gas-phase dissociation WOF4(NHMe2)⁻ → WF4(NHMe2)⁻ (as loosely held pieces) + O / ωB97M-V//ωB97X-D3(BJ) (remark: not checked against measurements) / energy change on dissociation at 0 K: 7.64 eV
gas-phase dissociation Mg(OH)(acac)⁻ → Mg(OH) + acac⁻, acac: acetylacetonato / ωB97M-V//ωB97X-D3(BJ) (remark: not checked against measurements) / energy change on dissociation at 0 K: 2.74 eV
gas-phase dissociation ScCp2(SH)⁻ → ScCp2 + SH⁻ / ωB97M-V//ωB97X-D3(BJ) (remark: not checked against measurements) / energy change on dissociation at 0 K: 2.12 eV
gas-phase dissociation Ti(GeH3)(NMe2)3⁺ → Ti(NMe2)3 + GeH3⁺ / ωB97M-V//ωB97X-D3(BJ) (remark: not checked against measurements) / energy change on dissociation at 0 K: 2.93 eV